With r2SCAN+rVV10, we obtain for a neutral Se atom on P's site in clean InP(110) (1.47 nm² cell) (remark: this method missed its lab check) a surface segregation energy from the 6th atomic layer, negative if favorable of -1.12 eV, an E_seg(6→2), negative = favourable of -0.53 eV, an energy change on moving the atom from the sixth layer to the third layer of -0.37 eV and an energy change on moving the atom from the sixth to the fourth layer of -0.24 eV.

Calculations on a neutral Sn atom on Ga's site in clean GaAs(110) (1.35 nm² cell) with rev-vdW-DF2//r2SCAN+rVV10 (remark: r2SCAN+rVV10 missed its lab check) yield a surface segregation energy from the 6th atomic layer, negative if favorable of -0.99 eV, an E_seg(6→2), negative = favourable of -0.36 eV, an energy change on moving the atom from the sixth layer to the third layer of -0.21 eV and an energy change on moving the atom from the sixth to the fourth layer of -0.12 eV.